According to r2SCAN+U, Ti11IrO24 in C2 has a largest atomic moment of 0.44 μB, a magnetisation of 0.00 T and a lead of parallel spins over the best other order of -10 meV per magnetic atom.
According to r²SCAN, Ti$_{2}$FeN$_{3}$ in P2$_{1}$/m has a largest atomic moment of 3.34 μB, a magnetisation of 0.00 T, a size of the spin polarisation at Fermi level of 0.00 % and a lead of parallel spins over the best other order of -58 meV per magnetic atom.
At the r²SCAN level, Fe$_{5}$Ge$_{2}$As$_{2}$ in P4$_{2}$/m shows a largest atomic moment of 2.95 μB, a magnetisation of 0.00 T, a size of the spin polarisation at Fermi level of 0.00 % and a lead of parallel spins over the best other order of -7.2 meV per magnetic atom.
At the r²SCAN level, Mn3Co2As5 in P63/mmc shows a largest atomic moment of 3.77 μB, a magnetisation of 0.91 T, a size of the spin polarisation at Fermi level of 60 % and a lead of parallel spins over the best other order of 25 meV per magnetic atom.
At the r2SCAN+rVV10 level, RhSc$_{6}$NaI$_{12}$ in R-3 shows a largest atomic moment of 0.18 μB.
According to r²SCAN, In$_{15}$CuO$_{24}$ in R-3 (remark: the magnetic order is undecided) has a largest atomic moment of 1.01 μB, a magnetisation of 0.05 T and a lead of parallel spins over the best other order of 0.0 meV per magnetic atom.
According to r²SCAN, Nb$_{6}$AlSc$_{4}$MnO$_{24}$ in P-1 has a largest atomic moment of 3.24 μB, a magnetisation of 0.00 T and a lead of parallel spins over the best other order of -17.3 meV per magnetic atom.
At the r²SCAN level, Cr$_{7}$Gd$_{8}$O$_{24}$ in P-1 (remark: the magnetic order is undecided) shows a largest atomic moment of 6.85 μB, a magnetisation of 0.74 T and a lead of parallel spins over the best other order of -16 meV per magnetic atom.